Simulation summary

Crystal & Case & Theory & Remark & ¹⁷O C_Q [MHz] & Quadrupole asymmetry parameter η \\
\hline
amorphous InGaZnO4 of low density (5.53 g/cm³) & O atom (bonded to 3 In; 2.79 Å from the defect) at an O vacancy holding one H (charge +1; as H on metal; the missing O was bonded to 1 In, 1 Ga and 1 Zn; nearest metals Zn at 1.9 Å, In at 2.1 Å, Ga at 2.7 Å, Zn at 3.4 Å and Zn at 3.4 Å) & DFT-r2SCAN & such values missed their lab check; a learned potential made the glass; includes a lasting rearrangement of the glass & 3.20 & 0.80 \\